First-principles data

Crystal  Space group  System  Functional  Remark  Result  lab value
WCu  R-3m  on the lattice of WNi  r²SCAN  -  average DOS within approximately ±0.2 eV of the Fermi level 0.586 states/eV per atom; mean Fermi velocity ⟨v_F⟩ 5.854 10⁵ m/s  -
GaSn  Imm2  biaxially strained by -1% in the (001) plane  SevenNet-l3i5 (machine-learned potential)  doubtful: it relaxed to a cell whose proportions differ from the given one's by over 8%  E_strain 0.795 meV/atom; average in-plane normal stress (+ tensile, − compressive) -0.518 GPa  -
aluminium (Al)  -  -  GGA-PBEsol  -  average DOS within approximately ±0.2 eV of the Fermi level 0.391 states/eV per atom; mean Fermi velocity ⟨v_F⟩ 14.95 10⁵ m/s; polycrystalline shear modulus in the Voigt-Reuss-Hill approximation 34.64 GPa; Young's modulus (Voigt–Reuss–Hill average) 91.23 GPa; C11 122.0 GPa; C12 63.52 GPa  shear modulus 25.5 GPa (fcc), Young's modulus 70 GPa (bulk), C11 108 GPa (fcc), C12 61.3 GPa (fcc)
Cs₂CdSe₂O₆  R3̄m  with the lattice vectors of Rb₂CdSe₂O₆  DFT-LDA  -  mean nearest-neighbour distance 1.970 angstrom; mean Cs-site bond distance (CN = 9) 3.011 angstrom  -